Computed values

crystal & case & functional & remark & result \\
\hline
an O vacancy in amorphous In-Ga-Zn oxide (In:Ga:Zn = 1:1:4) & 156-atom sample no. 6 & HISS & a learned potential made the glass; not checked against measurements; corrected for the glass's own relaxation & long-range migration barrier from the deepest site (charge +2) 1.99 eV \\
interstitial H in amorphous In-Zn-O with an In/Zn atomic ratio of 1/2 & 156-atom sample no. 5 & HSE06 (relaxed in HSE06) & a learned potential made the glass; the activation energy is too high, to judge by measurements & long-range migration barrier from the deepest site (charge +1) 1.33 eV \\